Simulation summary

monoclinic GaGeSiO$_{6}$ (P2), -1.5% biaxial strain in the (010) plane / LDA / volume: 15.9 Å³/atom
trigonal ordered ZnS$_{0.75}$Te$_{0.25}$ (P3m1) / PBEsol / volume: 21.3 Å³/atom
hexagonal WSiC$_{2}$ (P6$_{3}$mc), -3.6% biaxial strain in the (10-10) plane / r²SCAN+rVV10 / density of states within about 0.2 eV of the Fermi level: 0.407 states/eV per atom
chalcopyrite CuGaSe2 (I-42d), at 4 GPa / r²SCAN / computed band gap: 0.80 eV; vs measured: CuGaSe2 (I-42d) at ambient pressure: band gap 1.68 eV (bulk)
YSc2N3 (P-3m1), +0.8% uniaxial strain along [1-100] / PBE / volume: 12.6 Å³/atom
monoclinic ordered Ta$_{0.2}$Nb$_{0.8}$N (C2/m) / r²SCAN / density of states within about 0.2 eV of the Fermi level: 0.339 states/eV per atom
tetragonal CsNa$_{2}$CuS$_{2}$ (P4mm) / PBEsol (remark: doubtful) / mean electronic relative permittivity: 6.120
KMgAs (P4/nmm), on the lattice of KMgSb / PBEsol (remark: doubtful) / hole mass (harmonic mean over directions): 0.619 m_e
hexagonal ordered Si$_{0.5}$Ge$_{0.5}$ (P6$_{3}$mc), +3% shear strain between [11-20] and [1-100] / PBE / energy relative to the unstrained cell: 3.577 meV/atom / shear stress: 1.620 GPa
trigonal ordered Cd$_{0.5}$Hg$_{0.5}$S$_{0.75}$Te$_{0.25}$ (P3m1) / MACE-MPA-0 (machine-learned potential) / lowest optical phonon at the zone centre (negative if imaginary): 22.58 cm⁻¹
LiCaInF6 (P-31c) / PBE / lowest optical phonon at the zone centre (negative if imaginary): 79.17 cm⁻¹ / mean electronic relative permittivity: 2.192 / long-wavelength refractive index (mean over directions): 1.480 / birefringence (extraordinary less ordinary index): -0.017
rock-salt niobium carbide, +2.4% biaxial strain in the (001) plane / PBE / lowest optical phonon at the zone centre (negative if imaginary): 444.2 cm⁻¹